First-principles data

compound, space group, theory, surface energy by the RPA [J/m²]
half-Heusler LiMgSb, F-43m, "RPA on RPBE's orbitals, for r²SCAN+rVV10's lowest face", 0.62
Sr2AgZn, Amm2, "RPA on RPBE's orbitals, for r²SCAN's lowest face", 0.47